When TiAl (P-6m2) is calculated with r²SCAN, the density of states within about 0.2 eV of the Fermi level is 1.143 states/eV per atom and the mean Fermi velocity is 3.198 10⁵ m/s. We ran PBE+D3(BJ) on a sheet of VNbAs2Br2 (Cm) (1 layer) and found that its density of states within about 0.2 eV of the Fermi level is 0.703 states/eV per atom, its spin polarisation near the Fermi level is -34.19 % and its largest spin moment on one atom is 0.771 μB. We ran PW91 on a (001)-oriented surface of C49 titanium disilicide (Cmcm, orthorhombic) (thickness t = 8.8 Å) and found that its density of states within about 0.2 eV of the Fermi level is 0.340 states/eV per atom. When orthorhombic GeSiTi (F222, orthorhombic) is calculated with r²SCAN, the density of states within about 0.2 eV of the Fermi level is 0.345 states/eV per atom. When a slab cut parallel to the (100) plane of LiNiP (film thickness ~8 Å, plane indexed on the ordered lattice, Ag replacing the outermost Li atoms) is calculated with GGA-PBE, the density of states within about 0.2 eV of the Fermi level is 0.678 states/eV per atom. We ran GGA-PBE on a (001)-oriented surface of cubic CoPd (Fd-3m, cubic) (thickness t = 5.6 Å) and found that its density of states within about 0.2 eV of the Fermi level is 1.429 states/eV per atom, its spin polarisation near the Fermi level is -70.28 % and its largest spin moment on one atom is 2.056 μB. When the (0001) surface of Tl (P63/mmc) (11.1 Å film) is calculated with GGA-PBE, the density of states within about 0.2 eV of the Fermi level is 0.467 states/eV per atom. When a (010)-oriented surface of orthorhombic PdPtSi2 (Pmc21, orthorhombic) (thickness t = 12.0 Å) is calculated with GGA-PBE, the density of states within about 0.2 eV of the Fermi level is 0.470 states/eV per atom.